First-principles data

r2SCAN run on orthorhombic LaCu2Al5 (Immm) finished: ε2^inter(3 eV) = 20, ε2^inter(5 eV) = 6.6
r2SCAN run on tetragonal YMg8Zn4 (I4/mmm) finished: ε2^inter(3 eV) = 8.5, ε2^inter(5 eV) = 2.3
r2SCAN run on rhombohedral Ta3C2 (R-3m) finished: ε2^inter(3 eV) = 15, ε2^inter(5 eV) = 11
r2SCAN run on tetragonal La2NiIrB2N2 (P-4m2) finished: ε2^inter(0.5 eV) = 23, ε2^inter(0.75 eV) = 22, ε2^inter(1 eV) = 17, ε2^inter(1.25 eV) = 9.6, ε2^inter(1.5 eV) = 6.9, ε2^inter(2 eV) = 9.3
r2SCAN run on orthorhombic Y2NiPdAl4 (Amm2) finished: ε2^inter(0.5 eV) = 38, ε2^inter(0.75 eV) = 26, ε2^inter(1 eV) = 17, ε2^inter(1.25 eV) = 28, ε2^inter(1.5 eV) = 31, ε2^inter(2 eV) = 18
r2SCAN run on orthorhombic Sc4AuCSb (Cmcm) finished: ε2^inter(3 eV) = 12, ε2^inter(5 eV) = 8.5
r2SCAN run on tetragonal LaPdAuGe2 (P4/nmm) finished: ε2^inter(3 eV) = 11, ε2^inter(5 eV) = 7.7
r2SCAN run on tetragonal Y2TiIr4Ge3 (P-4m2) finished: ε2^inter(3 eV) = 16, ε2^inter(5 eV) = 9.8
r2SCAN run on tetragonal Ag3Te (I4/mmm) finished: ε2^inter(0.5 eV) = 20, ε2^inter(0.75 eV) = 20, ε2^inter(1 eV) = 13, ε2^inter(1.25 eV) = 14, ε2^inter(1.5 eV) = 17, ε2^inter(2 eV) = 18
r2SCAN run on tetragonal CrMnIr2 (P4/mmm) finished: ε2^inter(0.5 eV) = 37, ε2^inter(0.75 eV) = 42, ε2^inter(1 eV) = 38, ε2^inter(1.25 eV) = 27, ε2^inter(1.5 eV) = 26, ε2^inter(2 eV) = 36
r2SCAN run on monoclinic Ti3Nb2Mo (P2_1/m) finished: ε2^inter(0.5 eV) = 154, ε2^inter(0.75 eV) = 88, ε2^inter(1 eV) = 59, ε2^inter(1.25 eV) = 42, ε2^inter(1.5 eV) = 28, ε2^inter(2 eV) = 18
r2SCAN run on tetragonal SrRhPdGa2 (P4/nmm) finished: ε2^inter(0.5 eV) = 92, ε2^inter(0.75 eV) = 47, ε2^inter(1 eV) = 37, ε2^inter(1.25 eV) = 26, ε2^inter(1.5 eV) = 20, ε2^inter(2 eV) = 12
r2SCAN run on monoclinic BiP5 (P2_1/m) finished: ε2^inter(0.5 eV) = 4.0, ε2^inter(0.75 eV) = 4.9, ε2^inter(1 eV) = 6.6, ε2^inter(1.25 eV) = 9.3, ε2^inter(1.5 eV) = 11, ε2^inter(2 eV) = 21
r2SCAN run on orthorhombic CaMg2Zn6 (Immm) finished: ε2^inter(0.5 eV) = 57, ε2^inter(0.75 eV) = 66, ε2^inter(1 eV) = 51, ε2^inter(1.25 eV) = 44, ε2^inter(1.5 eV) = 39, ε2^inter(2 eV) = 22
r2SCAN+rVV10 run on Laves phase RbBi2 finished: ε2^inter(0.5 eV) = 142, ε2^inter(0.75 eV) = 50, ε2^inter(1 eV) = 20, ε2^inter(1.25 eV) = 8.5, ε2^inter(1.5 eV) = 4.4, ε2^inter(2 eV) = 2.2
r2SCAN run on Sr2Au7Ge (P-4m2) finished: ε2^inter(3 eV) = 6.9, ε2^inter(5 eV) = 5.6